Computed values

Hf0.5Zr0.5O2:Mg (Pca2₁, 3.12% cation-site substitution, 1.56% of O sites vacant for charge balance), (111) film, -2% biaxial strain, Zr16Hf15MgO63 SQS cell, single domain, axis 1 = long axis, axis 3 ∥ P (fluorite reference) / LDA (remark: not checked against measurements) / e33: -2.00 C m⁻² / e31: -0.79 C m⁻² / e32: -1.61 C m⁻² / e15: -0.10 C m⁻² / e24: 0.77 C m⁻²
AlN (wurtzite), Sc content 33.3% of cation sites, (0001)-oriented film at +1% biaxial strain, single Al32Sc16N48 special quasirandom structure, monodomain / r2SCAN (remark: not checked against measurements) / e33: 2.79 C m⁻² / e31: -0.70 C m⁻² / e15: -0.16 C m⁻² / piezoelectric modulus e31,f of a laterally clamped film: -2.62 C m⁻²
wurtzite AlN with Lu on 33.3% of the cation sites, (0001) film at +1% biaxial strain, one quasi-random Al32Lu16N48 cell, single domain / r2SCAN (remark: not checked against measurements) / e33: 2.36 C m⁻² / e31: -0.69 C m⁻² / e15: -0.22 C m⁻² / piezoelectric modulus e31,f of a laterally clamped film: -2.05 C m⁻²
AlN (wurtzite), Sc content 8.33% of cation sites, (0001)-oriented film at +3% biaxial strain, single Al44Sc4N48 special quasirandom structure, monodomain / LDA (remark: not checked against measurements) / e33: 2.75 C m⁻² / e31: -0.58 C m⁻² / e15: -0.15 C m⁻² / piezoelectric modulus e31,f of a laterally clamped film: -2.06 C m⁻²